At the r2SCAN meta-GGA level, B trapped at a vacancy of Ta in TaSi2 (#180) (B adjacent to 4 Si) shows a B Bader charge of -2.21 e and a B Bader volume of 13.9 Å3.

At the r2SCAN on r2SCAN+rVV10 geometries level, a B atom (bonded to 3 H, and to O of the surface) of intact adsorbed BH3 on α-cristobalite SiO2(101) with 2.4 OSiMe3 and 2.4 OH per nm² (coverage 0.61 per nm²) (remark: one of several forms of this termination; at best metastable, as a reacted form is lower) shows an initial-state Bader charge of B (no core hole) of 1.88 e, a final-state partial charge on B from Bader analysis, including the charge of the core hole of 0.22 e and a Bader electron gain ΔN of the adsorbate in response to core ionization (overestimates the transferred charge) of 0.33.

According to r2SCAN meta-GGA, the H-B pair (H_i–B_Si) in zircon-type HfSiO4 (charge 0, atom: B with 3 O at 1.39 to 1.41 Å, part of the defect) has a ground-state partial charge on boron from Bader analysis of 2.36 e.

According to DFT (PBEsol), cleavage through a sheet of interstitial B in the (0001) plane of Co (P63/mmc) (4.78 B per nm² or 1 per 4 primitive cells of the plane, neutral cell, cut between atomic planes 1.98 Å apart, with B on the relaxed surface after cleaving) has a B Bader charge of -0.11 e, a shortest boron-cobalt distance of 1.832 angstrom, a height of boron relative to the outermost substrate atom of -1.53 angstrom and a magnetic moment on the B atom of 0.11 Bohr magnetons.